Simulation summary

Q: What does r²SCAN+rVV10//PBE0-D3(BJ) give for the gas-phase reaction W2Br10 → 2 WBr5 (remark: not checked against measurements; spin-orbit coupling is treated only roughly; a ground state's spin is unsure)?
A: The dissociation enthalpy at 298 K is 59.7 kJ/mol.

Task: estimate the optB88-vdW//PBE0-D3(BJ) result for the gas-phase reaction Ta2I10 → 2 TaI5 (remark: not checked against measurements).
Answer: dissociation enthalpy at 298 K 54.0 kJ/mol

Task: estimate the r²SCAN-D4//PBE0-D3(BJ) result for the gas-phase reaction [Li(NH2)]2 → 2 Li(NH2) (remark: not checked against measurements).
Answer: dissociation enthalpy at 298 K 252.1 kJ/mol

Task: estimate the PBE0-D3(BJ) result for the gas-phase reaction [Be(NEt2)2]2 → 2 Be(NEt2)2 (remark: not checked against measurements).
Answer: dissociation enthalpy at 298 K 210.0 kJ/mol and reaction entropy at 298 K and 1 bar 259 J/(mol K)

Q: What does PBE0-D3(BJ) give for the gas-phase reaction [AlFCl2]2 → 2 AlFCl2?
A: The dissociation enthalpy at 298 K is 186.3 kJ/mol and the reaction entropy at 298 K and 1 bar is 194 J/(mol K).

Task: estimate the ωB97M-V//PBE0-D3(BJ) result for the gas-phase reaction Rh2Cl6 → 2 RhCl3 (remark: not checked against measurements; a ground state's spin is unsure).
Answer: dissociation enthalpy at 298 K 191.8 kJ/mol

Q: What does ωB97M(2)//PBE0-D3(BJ) give for the gas-phase reaction [Pb(NH2)2]2 → 2 Pb(NH2)2 (remark: not checked against measurements)?
A: The dissociation enthalpy at 298 K is 150.2 kJ/mol.

Task: estimate the r²SCAN+rVV10//PBE0-D3(BJ) result for the gas-phase reaction Mo2O4Br4 → 2 MoO2Br2 (remark: not checked against measurements).
Answer: dissociation enthalpy at 298 K 26.0 kJ/mol

Task: estimate the r²SCAN-D4//PBE0-D3(BJ) result for the gas-phase reaction [CdMe2]2 → 2 CdMe2 (remark: not checked against measurements; the dimer is a loose pair).
Answer: dissociation enthalpy at 298 K 14.4 kJ/mol

Task: estimate the r²SCAN-D4//PBE0-D3(BJ) result for the gas-phase reaction [AlH2(OEt)]2 → 2 AlH2(OEt) (remark: not checked against measurements).
Answer: dissociation enthalpy at 298 K 252.0 kJ/mol

Task: estimate the RPBE//PBE0-D3(BJ) result for the gas-phase reaction Ru2Cl8 → 2 RuCl4 (remark: not checked against measurements; a ground state's spin is unsure).
Answer: dissociation enthalpy at 298 K 1.9 kJ/mol

Task: estimate the CCSD(T)//PBE0-D3(BJ) result for the gas-phase reaction [ZnH(SH)]2 → 2 ZnH(SH) (remark: not checked against measurements).
Answer: dissociation enthalpy at 298 K 92.3 kJ/mol

Q: What does PBE0-D3(BJ) give for the gas-phase reaction [Lu(NMe2)3]2 → 2 Lu(NMe2)3 (remark: not checked against measurements)?
A: The dissociation enthalpy at 298 K is 271.6 kJ/mol and the reaction entropy at 298 K and 1 bar is 198 J/(mol K).

Q: What does PBE0-D3(BJ) give for the gas-phase reaction [Ag(iPr-fmd)]2 → 2 Ag(iPr-fmd) (iPr-fmd: N,N'-diisopropylformamidinato) (remark: not checked against measurements)?
A: The dissociation enthalpy at 298 K is 355.1 kJ/mol and the reaction entropy at 298 K and 1 bar is 226 J/(mol K).

Q: What does ωB97M-V//PBE0-D3(BJ) give for the gas-phase reaction Al2(C2H5)6 → 2 Al(C2H5)3 (remark: not checked against measurements)?
A: The dissociation enthalpy at 298 K is 95.9 kJ/mol.

Task: estimate the ωB97M(2)//PBE0-D3(BJ) result for the gas-phase reaction [Ga(OEt)]2 → 2 Ga(OEt) (remark: not checked against measurements).
Answer: dissociation enthalpy at 298 K 125.6 kJ/mol

Task: estimate the ωB97M-V//PBE0-D3(BJ) result for the gas-phase reaction [CdH2]2 → 2 CdH2 (remark: not checked against measurements; the dimer is a loose pair).
Answer: dissociation enthalpy at 298 K 26.2 kJ/mol, Gibbs energy of reaction at 298 K and 1 bar -3 kJ/mol, Gibbs energy of reaction at 500 K and 1 bar -24 kJ/mol and Gibbs energy of reaction at 700 K and 1 bar -44 kJ/mol

Task: estimate the ωB97M-V//PBE0-D3(BJ) result for the gas-phase reaction [BCl2(OiPr)]2 → 2 BCl2(OiPr) (remark: not checked against measurements).
Answer: dissociation enthalpy at 298 K 46.6 kJ/mol, Gibbs energy of reaction at 298 K and 1 bar -24 kJ/mol, Gibbs energy of reaction at 500 K and 1 bar -72 kJ/mol and Gibbs energy of reaction at 700 K and 1 bar -119 kJ/mol

Q: What does r²SCAN-D4//PBE0-D3(BJ) give for the gas-phase reaction [V(OH)4]2 → 2 V(OH)4 (remark: not checked against measurements; a ground state's spin is unsure)?
A: The dissociation enthalpy at 298 K is 96.4 kJ/mol.

Task: estimate the ωB97M-V//PBE0-D3(BJ) result for the gas-phase reaction [ZrI4]2 → 2 ZrI4 (remark: not checked against measurements).
Answer: dissociation enthalpy at 298 K 45.1 kJ/mol, Gibbs energy of reaction at 298 K and 1 bar -3 kJ/mol, Gibbs energy of reaction at 500 K and 1 bar -40 kJ/mol and Gibbs energy of reaction at 700 K and 1 bar -76 kJ/mol

Task: estimate the ωB97M(2)//PBE0-D3(BJ) result for the gas-phase reaction [Y(SH)3]2 → 2 Y(SH)3 (remark: not checked against measurements).
Answer: dissociation enthalpy at 298 K 280.0 kJ/mol

Task: estimate the ωB97M(2)//PBE0-D3(BJ) result for the gas-phase reaction [TiI4]2 → 2 TiI4 (remark: not checked against measurements; the dimer is a loose pair).
Answer: dissociation enthalpy at 298 K 21.9 kJ/mol

Task: estimate the optB88-vdW//PBE0-D3(BJ) result for the gas-phase reaction Nb2Cl10 → 2 NbCl5 (remark: not checked against measurements).
Answer: dissociation enthalpy at 298 K 48.1 kJ/mol

Q: What does ωB97M(2)//PBE0-D3(BJ) give for the gas-phase reaction Ta2Br10 → 2 TaBr5 (remark: not checked against measurements)?
A: The dissociation enthalpy at 298 K is 74.5 kJ/mol.